Task: estimate the SCAN result for an ultrathin sheet of CdI2 (biaxially strained in plane by +2.25%).
Answer: ionization potential (IP) 6.80 eV

Task: estimate the DFT-LDA result for ZrTe2 in P-3m1 (+1% biaxial strain in the (0001) plane) (remark: without LO-TO splitting).
Answer: top zone-centre optical mode 220 1/cm

Task: estimate the PET-OMat-S (machine-learned potential) result for tetragonal ScNbGa2 in P4/mmm.
Answer: lowest Γ-point phonon frequency excluding acoustic modes (imaginary reported as negative) 116.9 1/cm

Q: What does DFT (PBEsol) give for hexagonal VWC2 in P-6m2 ([1-100], [0001] shear strain component = +2.25%)?
A: The DOS(EF) is 0.531 states/eV per atom, the mean Fermi velocity ⟨vF⟩ is 4.726 10⁵ m/s, the strain energy is 2.353 meV/atom and the tangential stress is 2.976 GPa.

Task: estimate the DFT (r2SCAN) result for La2RuScO6 in I4/m (on the lattice of La2RuAlO6).
Answer: density of electronic states g(E) within roughly 0.2 eV on either side of the Fermi level 0.408 states/eV per atom, spin polarisation of the electronic states near the Fermi level -99.94 % and highest spin moment of any atom 0.776 μB

Task: estimate the DFT (PBE) result for cubic HfO2 in Fm-3m.
Answer: ρ_calc 10.57 g/cm^3, mean NN distance 2.206 Å, unit-cell edge length a 5.096 Å and minimum distance from Hf to any other atom 2.206 Å
As measured, it has a density of 10.3 g/cm³ (fluorite, high-temperature phase) and a = 5.11 Å (cubic).

Q: What does LAK give for tetragonal MgLa2Ge2 in P4/mbm (in the MgY2Ge2 lattice)?
A: The density of electronic states g(E) within roughly 0.2 eV on either side of the Fermi level is 0.318 states/eV per atom.

Task: estimate the DFT (PBEsol) result for orthorhombic NbMn in Cmmm (in the WMn lattice).
Answer: mean NN distance 2.551 Å and average nearest-neighbor distance at the 14-coordinate Nb site 2.769 Å